{"formula": "Co4CuNiPt4", "sg": "Cm", "xc": "PBEsol", "formation energy per atom [eV per atom]": 0.01}
{"formula": "BCNa", "sg": "P6_3/mmc", "xc": "optB88-vdW", "remark": "doubtful: it includes the strain energy of another functional's geometry", "formation energy per atom [eV per atom]": -0.18}
{"formula": "InGa3Se3S", "sg": "Pm", "case": "sheet, 1 layer", "xc": "rVV10", "formation energy per atom [eV per atom]": -0.50}
{"formula": "Co2La2Lu2Sn5", "sg": "Cm", "xc": "SCAN+rVV10", "remark": "doubtful: it includes the strain energy of another functional's geometry", "formation energy per atom [eV per atom]": -0.59}